DFT results

Ca3Al2Si2 (space group Immm) by PBEsol -> calculated band gap 0.0 eV
ZrTi2N (space group Cmmm), Nb atom occupying a Ti lattice site (NbTi), 1 out of 18 by r2SCAN+D3(BJ)-ATM+SOC (remark: doubtful: it includes the strain energy of another functional's geometry) -> substitution energy 0.4 eV
CrRh8 (space group I4/mmm), (110) surface, 11.3 Å film by mBEEF -> density of states within about 0.2 eV of the Fermi level 1.162 states/eV per atom
Ti2AlC MAX phase (space group P63/mmc), S atom occupying a C lattice site (SC), 1 out of 8 by vdW-DF2 (remark: doubtful: it includes the strain energy of another functional's geometry) -> substitution energy 0.3 eV
TaW2Mo4(010) slab (space group Cm), d_slab = 4.7 Å by HSE06 (remark: doubtful: it includes the strain energy of another functional's geometry) -> surface energy 3.9 J/m²
HgTlCl (space group P4/nmm), (100) surface, 6.5 Å film by HSE12 -> ionization energy 5.8 eV
SrCu2O3 (space group Cmmm), Ce atom occupying a Sr lattice site (CeSr), 1 out of 6 by HSE06 -> density of states within about 0.4 eV of the Fermi level 0.271 states/eV per atom
CuInAl4O8 (space group F-43m), neutral Al vacancy (VAl), 28-site supercell, all Δμ = 0 relative to the elemental phases by r2SCAN+D4 -> formation energy 7.7 eV
Hf2VC3 (space group P-3m1), (10-10) surface, 10.9 Å film by PET-OMat-S (machine-learned potential) -> surface energy 2.4 J/m²
GeSb2Se4 (space group R3m), neutral native Sb interstitial (Sb(i)), 28-site supercell, all Δμ = 0 relative to the elemental phases by rev-vdW-DF2 -> formation energy 2.4 eV
HfZrVTe6 (space group Cm) by LDA -> calculated band gap 0.0 eV
YZr3N4 (space group Cmmm), neutral H in an interstitial position (H(i)), 32-site supercell, all Δμ = 0 relative to the elemental phases by r2SCAN -> formation energy 1.1 eV
Sr2TaNbN2O4 (space group I4) by TPSSh -> volume 13 Å³ per atom
TeSeO4 (space group Pmc21) by GW (G₀W₀@r2SCAN) -> median energy of the optical transitions 8.447 eV
BaMo3Se3 (space group P63/m), (10-10) surface, 7.7 Å film by optB86b-vdW -> density of states within about 0.2 eV of the Fermi level 0.404 states/eV per atom
GeTe, film, in (100) orientation,, approximately 12 Å thick by MS2 -> ionization energy 4.2 eV
Cs2NH5 (space group Cm), (010) surface, 10.9 Å film by sX-LDA -> ionization energy 3.6 eV
Cs2MgSn (space group Cmcm) by HSE06 -> formation energy -0.2 eV per atom
V5MoMn4(110) slab (space group P4/mmm), d_slab = 8.1 Å by AM05 -> work function 4.3 eV
HfZrAg (space group I4mm) by r2SCAN+rVV10+SOC -> density of states within about 0.4 eV of the Fermi level 0.519 states/eV per atom
Rb3NbSeSTe2 (space group Cm) by HISS -> calculated band gap 2.5 eV
Ba3Mn2WO9 (space group P-3m1), Pt atom occupying a Mn lattice site (PtMn), 1 out of 4 by r2SCAN+rVV10 -> substitution energy 4.6 eV
Pd6Ga6AlCd2 (space group R-3) by optPBE-vdW -> formation energy -0.5 eV per atom
Ta4ReWMn2 (space group Pmm2) by AM05 -> density of states within about 0.4 eV of the Fermi level 0.494 states/eV per atom